Formula  Space group  System  Method  Result
Ba4PdRh  C2/c, No. 15  -  r2SCAN+rVV10  V/N 42 A^3/atom
CrF8Sr2  C2/m, No. 12  -  r2SCAN with spin–orbit coupling  orbital contribution to the Cr magnetic moment with spins oriented along [−0.61 0 1] -0.053 μB; orbital contribution to the Cr magnetic moment with spins oriented along [0.42 0 1] -0.036 μB
ordered Cs0.5Rb0.5AuHg  P-3m1, No. 164  197Au Mössbauer effect  r²SCAN  quadrupolar splitting for Au 1.87 mm/s; principal component of the electric field gradient at the gold site 17.6 ×10²¹ V/m²; (Vxx − Vyy)/Vzz at the Au site 0.00
Cr2Rh5Ir  Amm2  193Ir Mössbauer spectrum  r²SCAN  quadrupolar splitting for Ir 0.42 mm/s; principal component of the electric field gradient at the iridium site 2.62 ×10²¹ V/m²; (Vxx − Vyy)/Vzz at the Ir site 0.44